gas-phase reaction TiMe4 + NH3 → TiMe3(NH2) + CH4
functional: transition-state theory on PBE0-D3(BJ)
remark: not checked against measurements; the barrier from the reactants' complex may be much higher
log10 of the pseudo-first-order rate constant in s⁻¹ at 100 Pa of co-reactant and 200 °C: -2.6
log10 of the pseudo-first-order rate constant in s⁻¹ at 100 Pa of co-reactant and 300 °C: -1.6
log10 of the pseudo-first-order rate constant in s⁻¹ at 100 Pa of co-reactant and 400 °C: -0.8

gas-phase reaction GeMe4 + H2O → GeMe3(OH) + CH4
functional: transition-state theory on PBE0-D3(BJ)
remark: not checked against measurements; the barrier from the reactants' complex may be much higher
log10 of the pseudo-first-order rate constant in s⁻¹ at 100 Pa of co-reactant and 200 °C: -18.7
log10 of the pseudo-first-order rate constant in s⁻¹ at 100 Pa of co-reactant and 300 °C: -14.8
log10 of the pseudo-first-order rate constant in s⁻¹ at 100 Pa of co-reactant and 400 °C: -12.1

gas-phase reaction P(OiPr)3 + NH3 → P(NH2)(OiPr)2 + iPrOH
functional: transition-state theory on CCSD(T)//PBE0-D3(BJ)
remark: not checked against measurements; the barrier from the reactants' complex may be much higher
log10 of the pseudo-first-order rate constant in s⁻¹ at 100 Pa of co-reactant and 200 °C: -22.5
log10 of the pseudo-first-order rate constant in s⁻¹ at 100 Pa of co-reactant and 300 °C: -18.2
log10 of the pseudo-first-order rate constant in s⁻¹ at 100 Pa of co-reactant and 400 °C: -15.2

the gas-phase reaction Ga(iPr-amd) + H2O → Ga(OH) + HiPr-amd, iPr-amd: N,N'-diisopropylacetamidinato
functional: transition-state theory on PBE0-D3(BJ)
remark: not checked against measurements; the saddle lies below the separated products; the reactants first form a complex; the barrier from the reactants' complex may be much higher
log10 of the pseudo-first-order rate constant in s⁻¹ at 100 Pa of co-reactant and 200 °C: 3.3
log10 of the pseudo-first-order rate constant in s⁻¹ at 100 Pa of co-reactant and 300 °C: 3.0
log10 of the pseudo-first-order rate constant in s⁻¹ at 100 Pa of co-reactant and 400 °C: 2.8